Calculated properties

| Crystal | Symmetry | System | Method | Remark | Result |
|---|---|---|---|---|---|
| HfZrO4 | I41md | Sc substituting for Hf, 1 in 4 | HSE06 | doubtful: the cells may differ in a second way, such as a distortion that only some of them made, so their differences needn't come from the stated change | calculated widest band gap in the vicinity of the Fermi level 3.842 eV; calculated E_LUMO − E_HOMO 1.521 eV; maximum atom-resolved spin moment 0.746 Bohr magnetons |
| trigonal KNaTeBr6 | P312 | - | TASK | - | calculated widest band gap in the vicinity of the Fermi level 3.315 eV; calculated E_LUMO − E_HOMO 3.315 eV |
| BaCaZnSb2 | Cmc21 | - | DD-RSH-CAM | - | calculated widest band gap in the vicinity of the Fermi level 0.671 eV; calculated E_LUMO − E_HOMO 0.671 eV |
| monoclinic Li3AlGa2O6 | C2/m | Pb_Li (site 2 of 2), 1 in 12 | HSE06 | - | calculated widest band gap in the vicinity of the Fermi level 4.397 eV; calculated E_LUMO − E_HOMO 0.000 eV |
| Ga3Al4As7 | Imm2 | neutral As-on-Al antisite (site 1 of 2), 28-atom cell | PBEsol | - | calculated widest band gap in the vicinity of the Fermi level 0.296 eV; calculated E_LUMO − E_HOMO 0.296 eV |
| orthorhombic Mg2HgZn2Te5 | Imm2 | neutral V_Te (next to 2 Hg and 2 Zn), 30-atom cell | GW (G0W0 from r²SCAN) | - | calculated widest band gap in the vicinity of the Fermi level 2.517 eV; calculated E_LUMO − E_HOMO 2.517 eV |
| monoclinic SrCa3Sn4O12 | Pm | In_Sn (site 2 of 2), 1 in 8 | PBEsol | - | calculated widest band gap in the vicinity of the Fermi level 2.402 eV; calculated E_LUMO − E_HOMO 0.000 eV |
| Mg2AgAlTe4 | I-42m | - | PBEsol | - | calculated widest band gap in the vicinity of the Fermi level 1.665 eV; calculated E_LUMO − E_HOMO 1.665 eV |